Calculated properties

crystal & case & functional & interatomic distance R(S-H) of the cleaving bond [angstrom] & Mayer bond order of the breaking S–H bond & forming Ir–S bond length [angstrom] & Mayer bond order of the developing iridium–sulfur bond & forming Ir–H bond length [angstrom] & Mayer bond order of the developing iridium–hydrogen bond \\
\hline
transition state of the gas-phase oxidative addition Ir(MeCp) + H2S → IrH(MeCp)(SH) & reaction path with spin multiplicity 3 & ωB97X-D3(BJ) & 1.39 & 0.83 & 2.32 & 0.75 & 2.16 & 0.15 \\